Simulation summary

Formula; System; Theory; Remark; Migration barrier into a neighboring W vacancy [eV]
In on W's site in amorphous W39Si23N38; mean over sites; PBEsol on r²SCAN geometries; "not checked against measurements; a learned potential made the glass; only 2 sites gave a value; sites were chosen for an easy hop of the host's atom"; 1.22
K-for-W substitution in amorphous W36Si14N50; site average; r2SCAN; "not checked against measurements; a learned potential made the glass; the glass settled further at some sites; only 1 site gave a value; sites were chosen for an easy hop of the host's atom"; 0.34